Calculated properties

According to r2SCAN with HSE06 band edges, Ta_Nd in double perovskite Sr2NdTaO6 has an emission width at 300 K (hole capture at charge +1) of 0.72 eV.